Computed values

Crystal, Symmetry, Functional, Remark, Result
tetragonal GdAgOTe, P4/nmm, DFT-PBEsol, doubtful, hole mass (harmonic mean over directions) 0.323 m_e
monoclinic Sn6S2PoTe3, C2/m, DFT-r2SCAN, -, shortest distance from Po to its first shell of neighbours 3.179 Å; longest distance from Po to its first shell of neighbours 3.200 Å